Computed values

r²SCAN with HSE06 band edges run on yttrium copper antimonide Y3Cu3Sb4 (space group I-43d), Cu antisite on the Y site (Cu_Y), in the growth that favours it most (remark: further charges may be stable) finished: defect formation energy E^f for a mid-gap Fermi level = 1.37 eV
r2SCAN run on 4H-SiC, O–O defect pair (O_C–O_C) finished: metastable (3+/2+) CTL above the VBM = -0.17 eV, metastable (2+/1+) CTL above the VBM = 2.07 eV, metastable (1+/0) CTL above the VBM = 1.82 eV
r²SCAN with HSE06 band edges run on YSc2N3 (space group P-3m1), interstitial H finished: (1+/0) CTL above the VBM = 0.91 eV, (1+/0) CTL below the CBM = 0.00 eV
r²SCAN on a learned potential's paths run on chalcopyrite Ga0.5Al0.5As, Al_i diffusion, ion charge: 3, path: the easiest finished: migration barrier = 1.01 eV
r2SCAN run on ThAu (space group Cmcm), (110) surface, ending in Th over Au finished: perpendicular relaxation of the outermost thorium atoms away from the slab's central plane = -0.30 Å
HSE06 run on Cs2Ni(NO3)4(010) surface (space group P-1), outermost layer a half layer of O, subsurface a half layer of O, a half layer of O, N, a half layer of O and N, from the bulk band edges finished: electron affinity = 3.32 eV
r²SCAN with HSE06 band edges run on Hf2N2S (space group P-3m1), Al dopant on a Hf site (Al_Hf), in the growth that favours it most finished: defect formation energy E^f for a mid-gap Fermi level = 1.77 eV
r²SCAN+rVV10 with HSE06 band edges run on gallium selenide GaSe (space group C2/m), Ga vacancy (V_Ga), site 4i at 0.25 0 0.7 (remark: further charges may be stable) finished: (1+/1-) CTL above the VBM = 0.34 eV, (1+/1-) CTL below the CBM = 1.82 eV, (1-/3-) CTL above the VBM = 1.91 eV, (1-/3-) CTL below the CBM = 0.25 eV